DFT results

Task: estimate the TASK result for Hf_In defect near the interface between amorphous HfO2 and the amorphous In2O3 beneath it (d = 4.1 Å from interface 1 into a-In2O3, local coordination 6 × O) (remark: one site in one model; shallow levels aren't counted).
Answer: stable charge across the gap of amorphous In2O3 1 e